{"formula": "Co at the Σ9 (221)[1-10] symmetric tilt grain boundary in fcc Rh", "case": "one solute atom per 0.87 nm²", "xc": "PBEsol", "remark": "only its sign in r2SCAN was checked against measurements", "Rice-Wang change in the work of separation per solute atom (negative if embrittling) (solute at its most stable site on either fracture surface) [eV]": 0.01}
{"formula": "amorphous In-Ga-Zn oxide (In:Ga:Zn = 4:2:3)", "case": "Zn atom (neighbours O at 1.87, 1.97, 2.03 and 2.05 Å; nearest metal Zn at 2.76 Å), defect-free, quenched sample 2", "xc": "r2SCAN ΔSCF", "remark": "not checked against measurements; a learned potential made the glass", "core-level Zn 2p binding-energy shift (relative to its element's mean in the defect-free film) [eV]": 0.08}
{"formula": "reaction [Fe(H2O)6]²⁺ + C2H3N3 ⇌ [Fe(C2H3N3)(H2O)5]²⁺ + H2O in aqueous solution", "case": "ligand, in any protonation state: 1,2,4-triazole", "xc": "LC-ωPBE-D3(BJ)/SMD//B3LYP-D4 with no outer waters", "remark": "the same calculation in ωB97M-V/SMD missed its lab check; the method's mean absolute error on like measurements is 8.8 log units", "log10 of the binding constant at 25 °C": 2.7}
{"formula": "pair of neutral Te and Hf atoms in vacuum", "case": "spin treatment: unrestricted, state: lowest found", "xc": "scalar-relativistic r2SCAN", "remark": "spin-contaminated, so the true ground state's may differ", "net number of unpaired spins (2.2 Å apart)": 0.00, "net number of unpaired spins (2.4 Å apart)": 0.00}
{"formula": "reaction MoCp(CO)* → Mo(CO)* + (Cp)* on Mo(111)", "xc": "r2SCAN+rVV10//rev-vdW-DF2", "remark": "this method puts whole depositions too far uphill", "reaction energy (each species adsorbed separately) [eV]": 0.22}
{"formula": "Cu2O(100) with bridging OH at an areal density of 5.6/nm², standing in for copper's native oxide", "case": "reaction [C4H9S]* + HfCl4 → Cl* + [C4H9S]HfCl3 at a full inhibitor layer of butanethiol (bound by BuSH + OH* → C4H9S* + H2O; 5.6 per nm²), less one molecule per cell,, surface cell area 1.43 nm²", "xc": "HSE06-D3(BJ)//r2SCAN+rVV10", "remark": "not checked against measurements; from a constrained structure, not a true saddle; the true top may be higher", "transition-state energy (relative to the separated reactants) [eV]": 1.62, "activation barrier (from the adsorbed state) [eV]": 2.11}
{"formula": "non-crystalline In-Zn oxide with In and Zn in a 2:1 molar ratio", "xc": "HISS", "remark": "a learned potential made the glass; larger cells give narrower gaps", "calculated gap with tail states [eV]": 2.78}
{"formula": "4H-silicon carbide", "case": "carbon-oxygen pair (C_i–O_i), ground-state structure at each charge state q", "xc": "r2SCAN", "remark": "not checked against measurements", "relaxation volume (charge +2, Fermi level at the valence band top) [Å³]": 18.4, "relaxation volume (charge +2, Fermi level at the conduction band bottom) [Å³]": 19.1, "slope of the formation energy with tensile biaxial strain in the (001) plane (charge +2, Fermi level at the valence band top) [meV/%]": -327, "slope of the formation energy with tensile strain under uniaxial stress along [100] (charge +2, Fermi level at the valence band top, minimum over orientations) [meV/%]": -172, "slope of the formation energy with tensile strain under uniaxial stress along [100] (charge +2, Fermi level at the valence band top, maximum over orientations) [meV/%]": -50}